Task: estimate the PBE result for SiGe7 (P-43m, No. 215).
Answer: elastic Debye temperature θ_D 353.6 K

Task: estimate the PBE result for MgPbSeTe (R3m, No. 160).
Answer: elastic Debye temperature θ_D 207.1 K

Q: What does SevenNet-l3i5+D3(BJ) (machine-learned potential) give for TiGe2O6 (C2, No. 5)?
A: The elastic Debye temperature θ_D is 281.9 K.

Task: estimate the PET-OMat-S+D3(BJ) (machine-learned potential) result for Ga2Al3P2As3 (Imm2).
Answer: elastic Debye temperature θ_D 394.3 K

Task: estimate the PET-OMat-S (machine-learned potential) result for Ga4AlAs5 (Cm, No. 8).
Answer: elastic Debye temperature θ_D 328.0 K

Q: What does MACE-MPA-0+D3(BJ) (machine-learned potential) give for Y3NbO7 (Cmcm, No. 63)?
A: The elastic Debye temperature θ_D is 563.8 K.

Q: What does rigid-ion Morse (force field) give for Ba2SrCaTi4O12 (I4/mmm, No. 139)?
A: The elastic Debye temperature θ_D is 592.4 K.

Task: estimate the r2SCAN result for ZnAlInSe4 (I-4, No. 82).
Answer: elastic Debye temperature θ_D 243.1 K